r2SCAN run on trinickel silicide (Ni3Si) (Pm-3m), bound Cl–vacancy pair, with the vacancy on the Si site,, Cl at a site neighboring 12 Ni finished: shortest Cl-Ni distance = 2.54 Å, distance of Cl from the nearest ideal Si site (a vacated one) = 0.00 Å